{"compound": "In5CuS4Se4", "space_group": "P-42m, No. 111", "method": "DD-r2SCANH", "calculated smallest direct gap [eV]": 1.367}
{"compound": "Na3KTe2", "space_group": "P-4m2, No. 115", "method": "HLE16", "calculated smallest direct gap [eV]": 3.488}
{"compound": "GeBr2", "space_group": "P212121, No. 19", "method": "HISS", "calculated smallest direct gap [eV]": 2.798}
{"compound": "ScCsSeTe", "space_group": "R3m, No. 160", "method": "evGW0@r2SCAN", "calculated smallest direct gap [eV]": 2.681}
{"compound": "Ca4SeTe3", "space_group": "Cmmm, No. 65", "system": "+1.5% uniaxial strain along [010]", "method": "HSE12s", "calculated smallest direct gap [eV]": 2.374}
{"compound": "wurtzite BeS", "space_group": "P63mc, No. 186", "system": "+0.75% biaxial strain in the (11-20) plane", "method": "SCAN0", "calculated smallest direct gap [eV]": 7.315, "energy relative to the unstrained cell [meV/atom]": 1.201, "mean in-plane stress, positive in tension [GPa]": 1.768}
{"compound": "Ga4AlBN6", "space_group": "R3", "system": "at 2 GPa", "method": "HSE06", "calculated smallest direct gap [eV]": 4.170}
{"compound": "InAlY2I8", "space_group": "P-1, No. 2", "method": "HSE06", "calculated smallest direct gap [eV]": 1.486}
{"compound": "AlIn3As3Sb", "space_group": "Pmm2, No. 25", "system": "at 1.5 GPa", "method": "HSE06", "calculated smallest direct gap [eV]": 0.641}
{"compound": "Be2BaP2", "space_group": "P-3m1, No. 164", "method": "BEEF-vdW", "calculated smallest direct gap [eV]": 0.617}
{"compound": "TaBa2RbO5", "space_group": "Immm, No. 71", "method": "DD-RSH-CAM", "calculated smallest direct gap [eV]": 6.231}
{"compound": "Sc2InAlN4", "space_group": "C2/m", "method": "evGW0@r2SCAN", "calculated smallest direct gap [eV]": 3.215}
{"compound": "2H-Si", "system": "-0.5% uniaxial strain along [0001]", "method": "HSE06", "calculated smallest direct gap [eV]": 1.669, "expt.": "unstrained Si (Fd-3m): smallest direct gap = 3.4 eV (298 K, at Γ)"}
{"compound": "CdZn4S3Se2", "space_group": "R3m", "method": "DSH", "calculated smallest direct gap [eV]": 2.810}
{"compound": "NbAlBa2O6", "space_group": "Pmmm, No. 47", "system": "on the lattice of Pb2AlNbO6", "method": "r2SCAN", "calculated smallest direct gap [eV]": 0.993}
{"compound": "ScBa2O3F", "space_group": "P4/nmm, No. 129", "system": "-2.4% uniaxial strain along [001], other dimensions held", "method": "HSE06", "calculated smallest direct gap [eV]": 5.320, "energy relative to the unstrained cell [meV/atom]": 4.174, "uniaxial stress, positive in tension [GPa]": -3.478}